First-principles data

Compound  Space group  System  Theory  Lowest of the three local vibrational mode energies of B (host atoms fixed) [meV]  Intermediate ħω of the three localized B modes in a rigid host lattice [meV]  ħω_max of the three B modes (fixed host) [meV]
Ni₂Si  Pnma  B at a vacancy trap on the Si sublattice, B coordinated by 9 Ni  r2SCAN  33  45  55